DFT results

## ZnCdTe2 [P3m1]
r2SCAN+rVV10 results
electron effective mass: 0.12 mₑ

## C4H8MgN2O8S [P-1]
r2SCAN+rVV10 results
electron effective mass: 32.00 mₑ

## PtGeO4 [P2/m]
r²SCAN results
electron effective mass: 0.68 mₑ

## LiCrVP2O10H2 [P1]
r2SCAN+U results
electron effective mass: 2.80 mₑ

## RbTh2P3O12 [C2/c]
r²SCAN results
electron effective mass: 29.00 mₑ

## Rb3TlV2O8 [P-3m1]
r²SCAN results
electron effective mass: 9.70 mₑ

## RbErZnTe3 [Cmcm]
r2SCAN+rVV10 results
electron effective mass: 0.48 mₑ

## ZrRb2As2 [Ibam]
r2SCAN+rVV10 results
electron effective mass: 1.80 mₑ

## Na2HfCl6 [R-3]
r2SCAN+rVV10 results
electron effective mass: 5.30 mₑ

## Ca6PN2I3 [C2/m]
r2SCAN+rVV10 results
electron effective mass: 0.61 mₑ

## K2Tb2US6 [C2/m]
r2SCAN+rVV10 results
electron effective mass: 25.00 mₑ

## Pm2CeCs3S6 [C2/m]
r2SCAN+rVV10 results
electron effective mass: 0.56 mₑ

## MnBa2B6O12 [R-3]
r2SCAN+U results
electron effective mass: 0.54 mₑ

## C5H4NO3PSn [P2_1/c]
r2SCAN+rVV10 results
electron effective mass: 6.90 mₑ

## CuAg2HF6 [Pmn2_1]
r²SCAN results
electron effective mass: 3.60 mₑ

## CrCl3·6H2O [R-3c]
r2SCAN+U+rVV10 results
electron effective mass: 19.00 mₑ